HISS gives In on Hf's site near the interface of amorphous HfO2 on amorphous In2O3 (5.4 Å into the amorphous HfO2 from interface 1, at a site bonded to 7 O) (remark: one site in one model; shallow levels aren't counted; includes a wider rearrangement of the stack) a stable charge with the Fermi level at the VBM of amorphous In2O3 of 1 e and a stable charge with the Fermi level at the CBM of amorphous In2O3 of -1 e.